TASK gives a Si vacancy with added 2 H near the interface of SiO2 on 4H-SiC(11-20) (2.3 Å on the 4H-SiC side of interface 1) (remark: one site in one model; a broken-symmetry spin state; the same calculation in HSE06 missed its lab check) a 0/-1 trap level above the valence band edge of 4H-SiC of 1.17 eV.

transition-state theory with Eckart tunneling on PW6B95-D3(BJ)//ωB97X-D3(BJ) gives the gas-phase oxidative addition IrCp(CO) + CH3OH → IrH(CH3O)Cp(CO) (remark: the same calculation in ωB97M-V missed its lab check on rates; needs a change of spin, so may be far slower; overstated, as the saddle lies below the reactants; may be far slower at low pressure; a path in another spin may be far faster; strong spin-orbit coupling is left out) a common logarithm of the limiting high-pressure second-order rate constant in cm³/(molecule·s) at 100 °C via the singlet pathway of -10.9, a common logarithm of the limiting high-pressure second-order rate constant in cm³/(molecule·s) at 200 °C via the singlet pathway of -11.8, a common logarithm of the limiting high-pressure second-order rate constant in cm³/(molecule·s) at 300 °C via the singlet pathway of -12.4 and a common logarithm of the limiting high-pressure second-order rate constant in cm³/(molecule·s) at 400 °C via the singlet pathway of -12.8.

r2SCAN predicts that Zn on the Al site (ZnAl) in sapphire (aluminum(III) oxide) (charge-state-specific ground-state geometry) (remark: the supercell may bias an open shell's anisotropy; not checked against measurements) has a dE_f/dε for biaxial strain in the (001) plane, tension positive, q = 0 of -112 meV/%, a lowest slope of formation energy vs. tensile strain among defect orientations, uniaxial stress along [100], charge 0 of -53 meV/% and a highest slope of formation energy vs. tensile strain among defect orientations, uniaxial stress along [100], charge 0 of -19 meV/%.

harmonic transition-state theory on RPBE//rev-vdW-DF2 gives the surface reaction CH2CCHCCH2* + O* ⟶ CH2CCHCCH* + OH* on the Mo(111) slab a lg(kf/s⁻¹) at 200 °C, site-normalised, unit coverages of 1.7, a lg(kf/s⁻¹) at 300 °C, site-normalised, unit coverages of 3.7, a lg(kf/s⁻¹) at 400 °C, site-normalised, unit coverages of 5.1 and a log10 of the reverse rate coefficient in s⁻¹ per surface site at 300 °C, for unit coverages of the reacting species of 5.9.